| formula | symmetry | system | method | remark | result | measured |
|---|---|---|---|---|---|---|
| Sr3SSe2 | P-3m1 | - | r2SCANh | - | calculated energy gap 3.24 eV | - |
| Cd$_6$Se$_5$S | P31m | - | Stillinger-Weber (force field) | - | excess enthalpy over a mechanical mixture of P63mc CdS and P63mc CdSe 1.847 meV/atom | - |
| CaI$_2$ | P$\bar{6}$2m | - | PBEsol | - | heat of formation -1.71 eV atom⁻¹ | CaI2 (P-3m1): formation enthalpy -533.5 kJ/mol (single crystal, 298 K) |
| Ru$_2$YP$_2$ | I4/mmm | - | LDA | - | density of electronic states g(E) within roughly 0.2 eV on either side of the Fermi level 0.389 states/eV per atom | - |
| AuRb$_5$I$_4$ | I4/mmm | on the lattice of Cs5AuI4 | PBEsol | without LO-TO splitting | ω$_{max}$(Γ) 75 cm-1 | - |
| Al$_4$Ag | R$\bar{3}$m | +1% uniaxial strain along [11-20] | PBEsol | without LO-TO splitting | ω$_{max}$(Γ) 333 cm-1 | - |
| SnCo$_2$Mn | Fm$\bar{3}$m | -3% biaxial strain in the (001) plane | PBEsol+DMFT | - | maximum dynamically screened moment of a d shell in the paramagnetic state 3.481 μ_B; largest instantaneous d-electron local moment 3.643 μ_B | - |
| CaTaNO₂ | P4mm | - | PBEsol | - | lowest optical-branch frequency at the BZ center (negative for an imaginary mode) 119.5 cm-1; average high-frequency dielectric constant 5.516; isotropically averaged refractive index n(λ → ∞) 2.349 | - |